Task: estimate the r²SCAN ΔSCF result for an O atom (neighbours Ga at 1.84 Å (which has 4 O), Ga at 1.84 Å (4 O), Zn at 2.03 Å (4 O); 3.77 Å from the defect) at an O vacancy (charge 0; the missing O was bonded to 1 In and 2 Ga; nearest metals Ga at 1.9 Å, In at 2.2 Å, Ga at 3.0 Å, In at 3.0 Å and Zn at 3.5 Å) in non-crystalline InGaZnO4 (remark: not checked against measurements; a learned potential made the glass; includes a lasting rearrangement of the glass).
Answer: O 1s core-level shift (CLS) from the mean O binding energy in the pristine film 0.24 eV

Q: What does PBEsol ΔSCF on r²SCAN+rVV10 geometries give for an O atom (in C12H15HfO; bonded to H and Hf; accepting 2 H bonds from O) of the adsorbed product of the step O-Hf(MeCp)2(OMe)* + H2O → O-Hf(MeCp)2(OH)* + MeOH (earlier: Hf(MeCp)2Me(OMe) binds at O-H and loses Me as CH4) on α-cristobalite SiO2(101) slab with single (Q3) silanols at a coverage of 4.9 nm⁻² (adsorption density 0.61 nm⁻²) (remark: not checked against measurements; the product may have lower forms)?
A: The ΔEB(O 1s) relative to O bound to 2 H in H2O(g) is -2.37 eV.